Computed values

Task: estimate the PBEsol on r2SCAN+rVV10 geometries result for a (100)-cut slab of B1-MgO (Fm-3m) with 7 cationic layers and vacuum on both sides (3x3 cell, bare film, Ba-doped at 1 Mg sites, cell area 79 Å², dopants in the 2nd cation layer) (remark: the same calculation in r2SCAN+rVV10 missed its lab check).
Answer: Ba segregation energy relative to the film center, negative if favourable -0.375 eV per Ba